At the r2SCAN on r2SCAN+rVV10 geometries level, a surface Si atom (bonded to Si and 2 Ge, and to C of the adsorbate; 0.5 Å below the adsorbate-free surface's top heavy atom) beside intact adsorbed RuCp2 on uncovered (100) face of Si₀.₅Ge₀.₅, reconstructed into asymmetric dimers with primitive (2×2) periodicity (coverage 0.82 per nm²) (remark: one random arrangement of the alloy; partly dissociated, with a bond stretched by over 18%) shows a Bader charge of Si (ground state) of 0.76 e and a Bader charge of Si (with the core hole, counting its charge) of -0.38 e. According to ωB97M-V/SMD//B3LYP-D4, the intermediate state in In-P bond cleavage by OH⁻(aq) in InP represented by the cluster In(OH)₂(H₂O)-PH₂ (1 further explicit water, etchant at 1 mol/L, hydrolysis; at this point: with the bond broken and no new group other than water on the metal) has a In-P Wiberg bond order (bond to the leaving group) of 0.04, an intrinsic atomic orbital charge on the central In of 1.57 e and an intrinsic atomic orbital charge on the leaving P of -0.68 e. At the r2SCAN + harmonic transition-state theory level, C migration by the interstitial mechanism in ZrSi2 [Cmcm] (in the fastest direction, along [001], under 1 bar each of CH4 and H2, as if the solution stayed dilute and no compound formed) (remark: not checked against measurements; the barrier within one plane is at rougher settings; one hop wasn't confirmed by a DFT saddle, so a barrier may be higher) shows a log10 of the permeability in atoms/(m s) (100 °C) of -37.0, a log10 of the permeability in atoms/(m s) (400 °C) of -8.2 and a log10 of the permeability in atoms/(m s) (800 °C) of 5.4. At the PBEsol ΔSCF on HSE06 geometries level, an N atom (bonded to 4 Si at 1.69 to 1.85 Å; 4.3 Å from the defect's centre; 3.4 Å into the amorphous Si3N4 from the interface at the N face (000-1) of Al0.25Ga0.75N) at an N vacancy (charge +3; 0.8 Å into the Al0.25Ga0.75N from the interface at the N face (000-1) of Al0.25Ga0.75N) in a stack of Si3N4 on the polar faces of Al0.25Ga0.75N (remark: atoms' shifts narrowly missed their lab check; one small model of the interface; includes this model's interface dipole) shows a core-level N 1s binding-energy shift (relative to the mean line inside the Al0.25Ga0.75N without the defect) of 1.71 eV, an initial-state part of the N 1s shift (relative to the mean line inside the Al0.25Ga0.75N without the defect) of 0.97 eV and a final-state (screening) part of the N 1s shift (relative to the mean line inside the Al0.25Ga0.75N without the defect) of 0.74 eV. According to r2SCAN, an O atom (of a hydroxyl; neighbours Zn at 2.00 Å (which has 4 O), Zn at 2.01 Å (4 O), In at 2.24 Å (3 O); H at 1.006 Å; 1.01 Å from the defect) at interstitial H (charge -1; as a hydroxyl; nearest metals Zn at 2.3 Å, Zn at 2.4 Å, Zn at 2.4 Å, In at 2.7 Å and Zn at 2.8 Å) in amorphous indium zinc oxide with an atomic In:Zn ratio of 1:3 (remark: such values missed their lab check; a learned potential made the glass; it may ionize in a larger cell; metals trap two of the electrons, and in HSE06 such forms are almost never as stable as charge +1; includes a lasting rearrangement of the glass) has a quadrupole coupling C_Q of ¹⁷O of -3.61 MHz and a field-gradient asymmetry η of 0.56. According to PBEsol (partly with r2SCAN force constants) + T-matrix and Boltzmann transport, Ir on Ga's site in zinc-blende GaAs [F-43m] (charge +1, 1 unpaired electron, no free-carrier scattering, 1e20 defects/cm³) (remark: the same calculation in r2SCAN missed its lab check on dopants that give free carriers; the defect's scattering is probably a little low; leaves out scattering by the defect's spin or reorientation; rough, as its electronic state depends on the k-points) has a reduction of the lattice thermal conductivity at 300 K of 59 % and an added thermal resistivity at 300 K of 40 m K/kW. According to r2SCAN, Be/Ge co-doped rocksalt AlN with 25% Be and 25% Ge on the cation sites (stress-free, one quasi-random Al24Be12Ge12N48 cell) (remark: the same calculation in r2SCAN+rVV10 missed its lab check) has an energy relative to the wurtzite phase of 626.9 meV per formula unit. According to r2SCAN, an In atom (bonded to 5 O; 2.44 Å from the defect) at an O vacancy with one H 3.7 Å away (charge -1; as H on metal; the missing O was bonded to 1 In and 2 Ga; the metals nearest to the vacant site are In at 1.5 Å, In at 2.0 Å, In at 2.4 Å, In at 3.3 Å and Ga at 3.3 Å) in amorphous In-Ga oxide (In:Ga = 1:1) (remark: not checked against measurements; a learned potential made the glass; it may ionize in a larger cell; metals trap two of the electrons, and in HSE06 such forms are almost never as stable as charge +1; without the cell's charged background, about 0.2 eV higher per unit of positive charge; with the core hole its sign may differ) has an initial-state In 1s binding-energy shift (relative to its element's mean in the defect-free film) of 0.03 eV and an initial-state In 1s binding-energy shift (relative to the same atom without the defect) of 0.25 eV.